Simulation summary

Ir(C2H4)Cp adsorbed on Al/Ir-terminated IrAl(110) by rev-vdW-DF2 (remark: this method missed its lab check) -> E_form (ref. Ir(s), CH₄(g), H₂(g)) 6.81 eV
F on O's site in amorphous Ga-Zn oxide (Ga:Zn = 1:2), at an O site originally bonded to Ga at 1.86 Å, Ga at 1.87 Å, Zn at 2.00 Å, Fermi level at the conduction band minimum, against ½F2 and ½O2 by HSE06 (relaxed in HSE06) (remark: a learned potential made the glass; not checked against measurements; one site in one model; includes a lasting rearrangement of the glass) -> E_f (q = -1) 0.55 eV
CH3CHCHC adsorbed on Ru/Si-terminated CsCl-type RuSi(110) by r²SCAN+rVV10//rev-vdW-DF2 (remark: the same calculation in rev-vdW-DF2 missed its lab check) -> E_f (vs. CH₄(g), H₂(g)) 4.11 eV
interstitial O₂ in amorphous In-Zn-O (In:Zn = 5:1), at a site beside a void where it rests at charge 0 as a triplet O2 molecule, with O bonded to In at 2.65 Å, and O bonded to In at 2.54 Å, Fermi level at the conduction band minimum, against O2 gas by HSE06 (relaxed in HSE06) (remark: a learned potential made the glass; not checked against measurements, and a related check on crystals missed; without dispersion; one site in one model) -> E_f (q = 0) 1.06 eV, E_f (q = -1) 0.30 eV, E_f (q = -2) 0.59 eV
interstitial oxygen in amorphous indium gallium zinc oxide (In:Ga:Zn = 4:1:1), at a site where it rests at charge 0 as a peroxide ion, with O bonded to In at 2.22 Å, In at 2.30 Å, In at 2.30 Å, and O bonded to In at 2.16 Å, In at 2.17 Å, Fermi level at the conduction band minimum, against ½O2 by HSE06 hybrid DFT (remark: a learned potential made the glass; not checked against measurements, and a related check on crystals missed; a single hole may be bound too weakly; one site in one model; includes a lasting rearrangement of the glass) -> E_f (q = -1) 0.52 eV
CH₃C(O)CHC(CH₂)O on the (111) surface of rhodium precovered with 15.9 silicon atoms per nm², simulation cell of 1.57 nm² in the surface plane by rev-vdW-DF2 (remark: this method missed its lab check on clean surfaces) -> ΔE_f (vs. CH₄(g), H₂O(g), H₂(g)) 4.37 eV
N on O's site in amorphous In-Ga-Zn oxide (In:Ga:Zn = 2:1:2), at an O site originally bonded to Zn at 1.93 Å, Zn at 1.93 Å, In at 2.16 Å, In at 2.22 Å, Fermi level at the conduction band minimum, against ½N2 and ½O2 by HSE06 hybrid DFT (remark: a learned potential made the glass; not checked against measurements, and a related check on crystals missed; one site in one model) -> E_f (q = +1) 5.86 eV, E_f (q = -1) 3.96 eV
Al(CH2CHCH2)Cl adsorbed on Al/Co-terminated CoAl(110) by RPBE//rev-vdW-DF2 (remark: the same calculation in rev-vdW-DF2 missed its lab check) -> formation energy taking Al(s), CH₄(g), HCl(g) and H₂(g) as the reference states 1.10 eV
Ru(cyclo[C(CH2)CHCHCHCH])(MeCp) adsorbed on Ru(0001) by rev-vdW-DF2 (remark: this method missed its lab check) -> E_form (ref. Ru(s), CH₄(g), H₂(g)) 10.23 eV
CN on the (111) surface of iridium precovered with 3.9 carbon atoms per nm², simulation cell of 1.03 nm² in the surface plane by RPBE//rev-vdW-DF2 (remark: the same calculation in rev-vdW-DF2 missed its lab check on clean surfaces; the search may have missed a lower arrangement of the layer) -> ΔE_f (vs. CH₄(g), NH₃(g), H₂(g)) 3.11 eV, adsorption energy penalty vs. the clean surface (positive = weaker binding) 0.18 eV
substitutional fluorine impurity (F_O) in amorphous Ga₂O₃, O site, pre-defect bonds to Ga of 1.86/1.89/1.96 Å, E_F = E_C, vs. ½F₂ and ½O₂ by DD-PBE0 (remark: a learned potential made the glass; not checked against measurements; one site in one model) -> E_f (q = +1) 0.89 eV
SiH₂F* on Si-terminated C54-TiSi₂(111) by r²SCAN+rVV10//rev-vdW-DF2 (remark: the same calculation in rev-vdW-DF2 missed its lab check) -> ΔE_f (vs. HF(g), SiH₄(g), H₂(g)) -1.63 eV
SiF/Mo(321) by optB88-vdW//rev-vdW-DF2 (remark: the same calculation in rev-vdW-DF2 missed its lab check) -> ΔE_f (vs. HF(g), SiH₄(g), H₂(g)) -2.91 eV
P2 on Al-terminated RuAl(100) by RPBE//rev-vdW-DF2 (remark: the same calculation in rev-vdW-DF2 missed its lab check) -> E_f (vs. PH₃(g), H₂(g)) -0.97 eV
O-vacancy defect near the SiO₂–4H-SiC(112̄0) interface, 2.0 Å into the amorphous SiO2 from interface 1, at a site bonded to 2 Si, Fermi level at the VBM of 4H-SiC, against O2 molecules by HSE06 hybrid DFT (remark: one site in one model; the carrier is trapped on other atoms nearby; not checked against measurements) -> E_f (q = -1) 8.76 eV
O vacancy in the vicinity of the a-InGa₃Zn₂O₈/a-HfO₂ interface, at a depth of 0.9 Å in amorphous HfO₂ from interface 2, with 2 Hf and 1 Zn nearest neighbors, E_F = E_VBM of a-InGa₃Zn₂O₈, relative to molecular O₂ by r2SCAN meta-GGA (remark: one site in one model; not converged with the cell's size; a lower structure may be missing; not checked against measurements) -> E_f (q = +2) 0.11 eV
Al(CH3)2 adsorbed on Al-terminated θ-CuAl2(001) precovered with 15.7 Al per nm², simulation cell of 1.46 nm² in the surface plane by optB88-vdW//rev-vdW-DF2 (remark: the same calculation in rev-vdW-DF2 missed its lab check on clean surfaces) -> E_form (ref. Al(s), CH₄(g), H₂(g)) 0.50 eV, adsorption energy penalty vs. the clean surface (positive = weaker binding) -0.16 eV
SiN(CH₃)₂ on Si-terminated Mo₃Si(110) by optB88-vdW//rev-vdW-DF2 (remark: the same calculation in rev-vdW-DF2 missed its lab check) -> E_form using CH₄, NH₃, SiH₄ and H₂ gases as references 0.61 eV
O vacancy near the interfaces of HfO₂ over SiO₂ on Si(001), 2.7 Å into the amorphous SiO2 from interface 2, the first interface of SiO2 with HfO2, at a site bonded to 2 Si, Fermi level at the VBM of Si, against O2 molecules by r2SCAN meta-GGA (remark: one site in one model; not checked against measurements) -> E_f (q = 0) 5.43 eV
Cl occupying the oxygen site in amorphous 1:4:1 In-Ga-Zn oxide, O site, pre-defect bonds to Ga of 1.83/1.92/2.15 Å, E_F = E_C, vs. ½Cl₂ and ½O₂ by DD-PBE0 (remark: a learned potential made the glass; not checked against measurements; one site in one model) -> E_f (q = +1) 2.79 eV
Co(CH3NC(CH3)NCH2)(Me-amd) adsorbed on Co(0001), Me-amd: N,N'-dimethylacetamidinate by optB88-vdW//rev-vdW-DF2 (remark: the same calculation in rev-vdW-DF2 missed its lab check) -> formation energy taking Co(s), CH₄(g), NH₃(g) and H₂(g) as the reference states 7.51 eV
CH3CH(CH3)NC(CH3)N adsorbed on Al/Ni-terminated NiAl(110) by RPBE//rev-vdW-DF2 (remark: the same calculation in rev-vdW-DF2 missed its lab check) -> ΔE_f (vs. CH₄(g), NH₃(g), H₂(g)) 5.77 eV
Ni(CH₂CHCH₂)(CH₂CHCH)/δ-Ni₂Si(100) (Ni-terminated, axes b < a < c) by optB88-vdW//rev-vdW-DF2 (remark: the same calculation in rev-vdW-DF2 missed its lab check) -> E_form (ref. Ni(s), CH₄(g), H₂(g)) 4.92 eV
interstitial H near the interface of monoclinic HfO2(001) on amorphous SiO2, 1.6 Å into the amorphous SiO2 from interface 1, bonded to 1 O at charge +1, bonded to 1 Si at charge -1, Fermi level at the VBM of monoclinic HfO2, against H2 molecules by HSE06 hybrid DFT (remark: one site in one model; includes a wider rearrangement of the stack; not checked against measurements) -> E_f (q = -1) 4.55 eV
substitutional fluorine impurity (F_O) in amorphous InGaZnO₄, site-averaged, Fermi level at the conduction band minimum (n-type limit), ½F₂ and ½O₂ references by HSE06 hybrid DFT (remark: a learned potential made the glass; not checked against measurements; some sites trap no further electrons; some of its traps are shallow in r2SCAN, and may ionise in a larger cell) -> E_f (q = -1) 0.75 eV
Rh(CH₂CHCH₂)₂(CH₂CHCH) adsorbed on the Al/Rh-terminated RhAl(110) surface by optB88-vdW//rev-vdW-DF2 (remark: the same calculation in rev-vdW-DF2 missed its lab check) -> E_form (ref. Rh(s), CH₄(g), H₂(g)) 8.54 eV
N occupying the oxygen site in amorphous 5:1:3 In-Ga-Zn oxide, at an O site originally bonded to In at 2.07 Å, Zn at 2.15 Å, In at 2.23 Å, In at 2.34 Å, Fermi level at the conduction band minimum, against ½N2 and ½O2 by r2SCAN meta-GGA (remark: a learned potential made the glass; not checked against measurements, and a related check on crystals missed; one site in one model; may include the glass's own relaxation; in a larger cell the conduction band may take its electrons) -> E_f (q = +1) 5.12 eV
W(CH₃) on Si-terminated tetragonal WSi₂(112) by r²SCAN+rVV10//rev-vdW-DF2 (remark: the same calculation in rev-vdW-DF2 missed its lab check) -> E_form (ref. W(s), CH₄(g), H₂(g)) 0.96 eV
OC(O)C(O)CC(O)O/Cu(111) by optB88-vdW//rev-vdW-DF2 (remark: the same calculation in rev-vdW-DF2 missed its lab check) -> ΔE_f (vs. H₂O(g), CH₄(g), H₂(g)) 8.49 eV
CH2CCHCCH2 adsorbed on Ni/Si-terminated NiSi(111) by r²SCAN+rVV10//rev-vdW-DF2 (remark: the same calculation in rev-vdW-DF2 missed its lab check) -> E_f (vs. CH₄(g), H₂(g)) 4.96 eV
peroxide defect (q = +2) formed by hole self-trapping in amorphous In-Ga oxide with In:Ga = 2:1, within a few Å of an O site at the valence band maximum, originally coordinated to three In atoms at 2.06, 2.10 and 2.28 Å, Fermi level at the CBM, referenced to the defect-free film by DD-PBE0 (remark: a learned potential made the glass; not checked against measurements, and a related check on crystals missed; one site in one model) -> E_f (q = +2) 3.33 eV
CH3NCCH adsorbed on Sc/Si-terminated ScSi(010) (axes c < a < b) by rev-vdW-DF2 (remark: this method missed its lab check) -> ΔE_f (vs. CH₄(g), NH₃(g), H₂(g)) 2.59 eV